We ran ωB97X-D3(BJ) on gaseous GaEt2Cl⁻ (doublet, anion of: chlorodiethylgallium) and found that its Ga–C distance (center to ligand) is 2.025 Å, its gallium–chlorine distance is 2.330 Å, its C-Ga-C bond angle is 114 ° and its C–Ga–Cl angle is 104 °. We ran DFT (PBEsol) on wurtzite Al0.75Sc0.25N with 16.7% Ga on the cation sublattice ((0001) film at -3% biaxial strain, one quasi-random Al28Sc12Ga8N48 cell) (remark: the same calculation in r2SCAN+rVV10 missed its lab check) and found that its ε_∞ perpendicular to c is 5.37 and its ε_∞ parallel to c is 5.61. When the adsorbed product of the step O-TaCl4* + H2O → O-TaCl3(OH)* + HCl (earlier: TaCl5 binds at O-H and loses Cl as HCl) on α-cristobalite SiO2(101) slab with single (Q3) silanols at a coverage of 4.9 nm⁻² (coverage 0.61 per nm²) is calculated with r²SCAN on r²SCAN+rVV10 geometries (remark: the product may have lower forms), the ΔVL on adsorption with respect to the adsorbate-free substrate is 0.16 eV. We ran PBE0-D3(BJ) on the gas-phase reaction HfCp2(OiPr)2 → HfCp2(OiPr) + OiPr and found that its d_reactant(Hf-O), leaving ligand is 1.950 Å, its total Wiberg-Mayer bond order to the dissociating ligand is 0.94, its inverse compliance constant of the breaking bond is 272 N/m, its sum of Bader atomic charges over the leaving ligand in the reactant is -0.67 e and its electronic dissociation energy to unrelaxed fragments is 470 kJ/mol. We ran RPBE//r²SCAN+rVV10 on the etch reaction MgCl2(s) + 2 CH3OH(g) → Mg(OCH3)2(g) + 2 HCl(g) of solid MgCl2 in R-3m (remark: only r2SCAN+rVV10 has a lab check's verdict) and found that its net reaction energy per atom removed is 3.31 eV. When the gas-phase reaction Ir(acac)3 + HF → IrF(acac)2 + Hacac (acac: acetylacetonato) is calculated with ωB97M-V//PBE0-D3(BJ) (remark: not checked against measurements), the enthalpy change of the reaction at 298 K is 176.6 kJ/mol, the Gibbs free energy of reaction at 298 K and 1 bar is 149 kJ/mol, the Gibbs free energy of reaction at 500 K and 1 bar is 129 kJ/mol and the Gibbs free energy of reaction at 700 K and 1 bar is 110 kJ/mol. We ran r²SCAN+rVV10 on the etch step (*Ge)(*GeH)2GeH + H2O(g) + H2O(g) → (*GeH)2GeH(OH) + *GeH + H2O(g) (H2O breaking the Ge-Ge back bond, with a second H2O as the proton's relay) on Ge(110):H (1 H per top Ge) (1.36 nm² cell) (remark: its k-points omit Γ, so the gap may be too wide) and found that its calculated E_g of the thin slab before reaction, surface states included is 2.13 eV and its calculated thin-slab band gap including surface states after the reaction step and removal of any gaseous product is 2.14 eV. We ran transition-state theory on r²SCAN+rVV10 on MoCl5 adsorbed on a full inhibitor layer of dichlorodimethylsilane (bound by SiMe2Cl2 + H* → SiC2H6Cl* + HCl; 2.6 per nm²) on amorphous Si3N4 with 4.3 NH2 and 4.3 NH per nm² (1.16 nm² cell, gas at 10 Pa) (remark: not checked against measurements; its electronic state is in doubt; one patch of a glass that a learned potential made; the slab has a lower form; with estimated vibrations) and found that its log10 of the equilibrium fractional coverage by the intact molecule at 400 °C, ignoring reactions is -9.0. We ran r2SCAN meta-GGA on Ru in Fm-3m (in tension along [100], other stresses relaxed) and found that its elastic modulus E in the small-strain limit is 340 GPa. When a pair made of substitutional C on the O site and substitutional Al on the Zr site (CO–AlZr) in m-O2Zr (charge +3, at a 3-fold site of O, C1 symmetry) is calculated with HSE06 at r²SCAN's lattice, the ⟨d(C–O)⟩ over 2 O neighbors of the defect C is 1.281 Å and the ⟨d(Al–O)⟩ over 2 O neighbors of the defect Al is 1.841 Å. When the gas-phase dissociative electron attachment e⁻ + AuMe(CNMe) → AuMe⁻ + CNMe (CNMe: methyl isocyanide) is calculated with ωB97M-V//ωB97X-D3(BJ) (remark: not checked against measurements), the 0 K thermochemical threshold energy is 1.25 eV. When CH3CH(CH3)NC(CH3)NC(CH3)CH3 adsorbed on Ni-terminated δ-Ni2Si(100) (axes b < a < c) is calculated with optB88-vdW//rev-vdW-DF2 (remark: the same calculation in rev-vdW-DF2 missed its lab check on binding energies), the harmonic free energy of adsorption at 10 Pa and 200 °C is -0.90 eV, the harmonic free energy of adsorption at 10 Pa and 300 °C is -0.57 eV and the harmonic free energy of adsorption at 10 Pa and 400 °C is -0.25 eV. When wurtzite AlN with 16.7% Y on the cation sublattice ((0001) film at +1% biaxial strain, one quasi-random Al40Y8N48 cell, single domain) is calculated with DFT-LDA (remark: the same calculation in r2SCAN+rVV10 missed its lab check), the d33,f (clamped film, out-of-plane) is 8.43 pm/V. When an O atom (bonded to 2 In and 2 Ga at 1.85 to 2.39 Å) in melt-quenched amorphous InGaZnO4 (quench rate 3 K/ps) (defect-free, quenched sample 3) is calculated with HSE06 on r²SCAN geometries (remark: such values missed their lab check; a learned potential made the glass; the sign means little, as η is near 1), the ¹⁷O quadrupole coupling C_Q (eQV_zz/h) is -3.27 MHz. When the reaction Ti(NMe2)4 → Ti(NMe2)3* + NMe2* (Ti(NMe2)4 = tetrakis(dimethylamido)titanium) on bare Cu(111) (0.88 nm² cell) is calculated with r²SCAN+rVV10 (remark: not checked against measurements), the ΔE_r for forming the adsorbed products from the non-interacting reactants, with the surface annealed is -1.34 eV. When the gas-phase ion-pair formation e⁻ + Htriaz → (CH3)2CHNN⁻ (as loosely held pieces) + NHiPr⁺ (rearranged) + e⁻ (parent molecule: 1,3-diisopropyltriazene) is calculated with B2GP-PLYP-D3(BJ)//ωB97X-D3(BJ) (remark: not checked against measurements), the 0 K thermochemical threshold energy is 6.01 eV. When F segregated at the Σ9 (221)[1-10] symmetric tilt grain boundary in bcc Mo (one solute atom per 0.89 nm²) is calculated with r2SCAN meta-GGA (remark: only its sign was checked against measurements), the Rice-Wang ΔW_sep per solute, most favorable free-surface site on either side of the fracture (< 0 embrittling) is -2.94 eV and the change in work of separation per area, solute in the most favourable surface site on either side of the fracture is -0.53 J/m². We ran HSE06 hybrid DFT on Cu2PTi in I4_1/amd, #141 (r2SCAN structure) and found that its ballistic conductance per unit area across the (001) plane is 0.308 ×10¹⁵ S/m², its ballistic conductance per unit area across the (100) plane is 0.450 ×10¹⁵ S/m², its ballistic conductance per unit area across the (110) plane is 0.484 ×10¹⁵ S/m², its ballistic conductance per unit area across the (101) plane is 0.449 ×10¹⁵ S/m² and its ballistic conductance per unit area across the (111) plane is 0.483 ×10¹⁵ S/m². We ran DFT-LDA on cubic (B1) GaN with 18.8% Zn on the cation sublattice and 6.25% compensating vacancies on the N sublattice (stress-free, one quasi-random Ga39Zn9N45 cell) (remark: not checked against measurements) and found that its a-axis lattice constant is 4.223 Å. We ran r²SCAN+rVV10 on charge-compensated Ga-doped tetragonal Hf0.5Zr0.5O2 (P42/nmc) with Ga on 12.5% of cation sites and vacancies on 3.12% of O sites (clamped to the polar phase's (111) plane at 0% biaxial strain, in its own lowest orientation, one quasi-random Hf14Zr14Ga4O62 cell) (remark: the tetragonal cell is distorted, and is tetragonal only on average) and found that its effective coordination of Ga atoms is 4.3, its average first-shell bond length of Ga is 1.903 Å, its effective coordination of Hf atoms is 6.4, its average first-shell bond length of Hf is 2.123 Å, its effective coordination of Zr atoms is 6.7 and its average first-shell bond length of Zr is 2.154 Å. When gaseous CF3CH=CHF (name: (E)-1,3,3,3-tetrafluoropropene) is calculated with r²SCAN-D4//ωB97X-D3(BJ) (remark: this method's mean absolute error is over its lab check's limit), the ionisation energy (vertical) is 10.93 eV. We ran ωB97X-D3(BJ) on gaseous Hf(OMe) (name: methoxohafnium) and found that its net Hirshfeld charge on the Hf atom is 0.17 e, its net Hirshfeld charge on the methoxide ligand is -0.17 e, its Hirshfeld spin population on the Hf atom is 1.00 and its Hirshfeld α − β electron population of the CH3O fragment is 0.00. When Si on Al's site at the antiphase boundary on (110) in AlAs in F-43m (after sliding sideways from the ideal structure, charge +1) is calculated with r2SCAN meta-GGA, the shortest interatomic distance from Si at the site adjacent to the fault plane (closest site) is 2.393 Å and the shortest bond length of Si in the bulk-like region away from the fault is 2.388 Å. We ran CCSD(T)//ωB97X-D3(BJ) on ScCl2(SH)(g) dissociating to ScCl2(g) and SH(g) (remark: not checked against measurements) and found that its bond strength (BDE, 0 K) is 4.24 eV.